Calculated properties

At the rev-vdW-DF2 level, Ge3SiC6 [R3m] shows a density of states N(E) averaged over approximately E_F ± 0.2 eV of 0.140 states/eV per atom.
According to PBEsol, Co3RbO6 [C2/m] (-2% biaxial strain in the (010) plane) has a density of states N(E) averaged over approximately E_F ± 0.2 eV of 0.671 states/eV per atom, a spin polarization near E_F of -90.33 %, a highest spin magnetic moment among all atomic sites of 0.540 Bohr magnetons, an E_strain of 5.835 meV/atom and a mean in-plane normal stress in the tension-positive convention of -3.281 GPa.
According to optPBE-vdW, Al4PtCo2 [R-3m] has a density of states N(E) averaged over approximately E_F ± 0.2 eV of 0.401 states/eV per atom.
According to TM, CrMoTa2N4 [P-6m2] has a density of states N(E) averaged over approximately E_F ± 0.2 eV of 0.456 states/eV per atom.
According to MS0, In2Y2Ge2N [I4/mmm] has a density of states N(E) averaged over approximately E_F ± 0.2 eV of 0.331 states/eV per atom.
At the HSE06 level, CoCuLuP2 [I-4m2] shows a density of states N(E) averaged over approximately E_F ± 0.2 eV of 0.198 states/eV per atom.
According to PBEsol, BiIn4 [P-3m1] (+2.4% shear strain between [0001] and [11-20]) has a density of states N(E) averaged over approximately E_F ± 0.2 eV of 0.422 states/eV per atom, an E_strain of 0.644 meV/atom and a shear component of the stress tensor of 0.296 GPa.
According to BEEF-vdW, CuAl2-type FeGe2 (+1.5% shear strain between [110] and [001]) has a density of states N(E) averaged over approximately E_F ± 0.2 eV of 0.461 states/eV per atom, a spin polarization near E_F of -17.14 % and a highest spin magnetic moment among all atomic sites of 1.282 Bohr magnetons. In the lab, unstrained FeGe2 (I4/mcm) shows an ordered moment of 1 μB (for Fe, 4.2 K, approximate).
At the r2SCAN level, GaPt2PdSc4 [R-3m] (-0.75% uniaxial strain along [0001]) shows a density of states N(E) averaged over approximately E_F ± 0.2 eV of 0.519 states/eV per atom, an E_strain of 0.519 meV/atom and a tension-positive uniaxial stress of -1.155 GPa.
According to SCAN, CrTi2 [I4/mmm] (-3% biaxial strain in the (001) plane) has a density of states N(E) averaged over approximately E_F ± 0.2 eV of 1.584 states/eV per atom, a Fermi velocity averaged over the Fermi surface of 2.466 10⁵ m/s, an E_strain of 24.56 meV/atom and a mean in-plane normal stress in the tension-positive convention of -8.499 GPa.
According to r2SCAN, PbSnFe [Ima2] (on the lattice of RuSnPb) has a density of states N(E) averaged over approximately E_F ± 0.2 eV of 0.568 states/eV per atom, a spin polarization near E_F of -33.26 % and a highest spin magnetic moment among all atomic sites of 2.602 Bohr magnetons.
At the PBEsol level, Ni5Ir2Fe3 [P3m1] (+1.5% uniaxial strain along [0001]) shows a density of states N(E) averaged over approximately E_F ± 0.2 eV of 1.346 states/eV per atom, a spin polarization near E_F of -20.22 %, a highest spin magnetic moment among all atomic sites of 2.550 Bohr magnetons, an E_strain of 2.537 meV/atom and a tension-positive uniaxial stress of 4.081 GPa.